DFT results

We ran r2SCAN+rVV10 on a CaYAuTe3(100) slab in P2_1/m, monoclinic (Te-terminated, with Au beneath) and found that its out-of-plane displacement of outer tellurium atoms (positive away from the slab centre) is 0.18 Å.
We ran DFT (r2SCAN) on a FeGa2Se4(001) slab in I-4, tetragonal (terminated by a half layer of Ga, with 2 Se beneath) and found that its out-of-plane displacement of outer gallium atoms (positive away from the slab centre) is 0.17 Å.
We ran DFT (r2SCAN) on an Er(SeO3)Cl(001) slab in Pnma, orthorhombic (OCl-terminated, with Se beneath) and found that its out-of-plane displacement of outer oxygen atoms (positive away from the slab centre) is -0.58 Å and its out-of-plane displacement of outer chlorine atoms (positive away from the slab centre) is 0.37 Å.
We ran DFT (r2SCAN) on a Cu2ScO4(111) slab in C2/c, monoclinic (terminated by a half layer of Cu, with 2 O beneath) and found that its out-of-plane displacement of outer copper atoms (positive away from the slab centre) is -0.49 Å.
We ran r2SCAN+rVV10 on a ScPSe2S2(011) slab in P-1, triclinic (Se-terminated, with S, P and Sc beneath) and found that its out-of-plane displacement of outer selenium atoms (positive away from the slab centre) is -0.44 Å.
We ran DFT (r2SCAN) on a TiRuGe(110) slab in Ima2, orthorhombic (terminated by a half layer of Ru, with Ti beneath) and found that its out-of-plane displacement of outer ruthenium atoms (positive away from the slab centre) is -0.55 Å.
When the (11-3) surface of La2MgIrO6 in P21/c (ending in O over 3 O) is calculated with DFT (r2SCAN), the out-of-plane displacement of outer oxygen atoms (positive away from the slab centre) is -0.35 Å.
When an YF3(10-10) slab in P-3c1, trigonal (F-terminated, with YF, F and F beneath) is calculated with DFT (r2SCAN), the out-of-plane displacement of outer fluorine atoms (positive away from the slab centre) is 0.53 Å.
When a Zr5GaSn3(0001) slab in P6_3/mcm, hexagonal (terminated by a half layer of Zr2Ga, with Zr3Sn3 beneath) is calculated with DFT (r2SCAN), the out-of-plane displacement of outer zirconium atoms (positive away from the slab centre) is -0.22 Å and the out-of-plane displacement of outer gallium atoms (positive away from the slab centre) is -0.06 Å.
When a Nb2RuB2(001) slab in P4/mnc, tetragonal (terminated by a half layer of Nb, with Ru beneath) is calculated with DFT (r2SCAN), the out-of-plane displacement of outer niobium atoms (positive away from the slab centre) is -0.28 Å.
When a FeB-type LaSi(001) slab in Pnma, orthorhombic (LaSi-terminated, with LaSi beneath) is calculated with DFT (r2SCAN), the out-of-plane displacement of outer silicon atoms (positive away from the slab centre) is -0.39 Å and the out-of-plane displacement of outer lanthanum atoms (positive away from the slab centre) is -0.01 Å.
We ran r2SCAN+rVV10 on a high-temperature GeSe2(012) slab (terminated by Se (out of GeSe), with Ge, 2 Se (out of GeSe3), 2 Se, Se, 2 Ge, GeSe (out of GeSe3), Se, GeSe2, Ge (out of GeSe) and Se beneath) and found that its out-of-plane displacement of outer selenium atoms (positive away from the slab centre) is 0.03 Å.
We ran DFT (r2SCAN) on a HfNbC2(10-14) slab in R-3m, rhombohedral (HfNbC2-terminated, with HfNbC2 beneath) and found that its out-of-plane displacement of outer carbon atoms (positive away from the slab centre) is 0.02 Å, its out-of-plane displacement of outer hafnium atoms (positive away from the slab centre) is -0.06 Å and its out-of-plane displacement of outer niobium atoms (positive away from the slab centre) is -0.16 Å.
When a Sc2BiSb(0001) slab in P6_3/mmc, hexagonal (terminated by a half layer of Bi, with Sc beneath) is calculated with r2SCAN+rVV10, the out-of-plane displacement of outer bismuth atoms (positive away from the slab centre) is 0.07 Å.
When an orthorhombic Ruddlesden–Popper La4Ni3O10(001) slab in Cmce, orthorhombic (terminated by a half layer of O, with O beneath) is calculated with DFT (r2SCAN), the out-of-plane displacement of outer oxygen atoms (positive away from the slab centre) is -0.34 Å.
When the (10-1) surface of AuAsO4 in C2/c (ending in O over O and AuAs) is calculated with DFT (r2SCAN), the out-of-plane displacement of outer oxygen atoms (positive away from the slab centre) is -0.35 Å.